DFT results

1. amorphous InGaZnO4 quenched at 3 K/ps, O atom (neighbours Ga at 1.83 Å (which has 4 O), Ga at 1.87 Å (3 O), In at 2.19 Å (5 O); 3.03 Å from the defect) at an O vacancy (charge +1; the missing O was bonded to 1 In, 1 Ga and 1 Zn; nearest metals Ga at 1.9 Å, In at 2.1 Å, Zn at 2.2 Å, Ga at 3.6 Å and Ga at 3.7 Å): HSE06 on r2SCAN geometries (remark: not checked against measurements; a learned potential made the glass; this form is never the stable one in HSE06) A_iso(¹⁷O) -59.3 MHz, principal value of A(¹⁷O) with the smallest magnitude -49.6 MHz, principal ¹⁷O hyperfine coupling constant of intermediate magnitude -49.8 MHz, principal ¹⁷O hyperfine coupling constant of largest magnitude -78.5 MHz